Simulation summary

bare TiN(100) facet, reaction RuCp2 → Ru(C5H5)* + C5H5* (dissociative adsorption), 1.16 nm² cell by RPBE//r2SCAN+rVV10 (remark: not checked against measurements) => reaction energy (from the separated reactants to the product) 2.08 eV, reaction energy (from the separated reactants to the product, at the best site found) 0.31 eV